{"compound": "S4Se4Si3Sn", "space_group": "P1", "method": "GGA-PBEsol", "ΔE_mix vs. P1 SiSSe and P1 SnSSe [meV per atom]": -5.376}
{"compound": "S4Se4SiSn3", "space_group": "P1", "method": "r²SCAN", "remark": "doubtful: it includes the strain energy of another functional's geometry", "ΔE_mix vs. P1 SiSSe and P1 SnSSe [meV per atom]": -16.40}